First-principles data

We ran B3LYP-D4/C-PCM with no outer waters on [Ti(NO₂)(OH)₃(H₂O)] in aqueous solution (distorted octahedral, singlet, ligand bound by 2 O; ligand, in any protonation state: nitrite) and found that its shortest Ti–O_lig distance is 2.232 Å, its longest bond length from Ti to the ligand's O is 2.310 Å, its shortest Ti–O(hydroxide) distance is 1.802 Å, its longest Ti–O(hydroxo) distance is 1.822 Å and its Ti–OH₂ distance is 2.200 Å.